Simulation summary

| compound | experiment | functional | unit-cell edge length a [angstrom] | lattice parameter c [angstrom] |
|---|---|---|---|---|
| 211 MAX phase Ta$_2$AlC | a = 3.07, c = 13.8 Å (MAX phase) | RPBE | 3.1092 | 14.0318 |